compound; case; method; μ_Fe in the PAW sphere at defect charge state q = -1 [μ_B]; μ_Fe in the PAW sphere at defect charge state q = -2 [μ_B]
tetragonal zirconium oxide; substitutional iron impurity at the zirconium site (Fe_Zr); r²SCAN; 4.11; 3.63